Calculated properties

Substitutional Cl (Cl(C)) in C (#227) was studied in r²SCAN with HSE06 band edges, where its zero phonon line (electron capture at charge +1) equals 2.67 eV, its relaxation energy (electron capture at charge +1) equals 0.60 eV, its mean phonon energy (electron capture at charge +1) equals 80 meV, its lower bound on the Huang Rhys factor (electron capture at charge +1) equals 7.5, its classical barrier to nonradiative capture (electron capture at charge +1) equals 1.78 eV and its emission width at 300 K (electron capture at charge +1) equals 0.54 eV.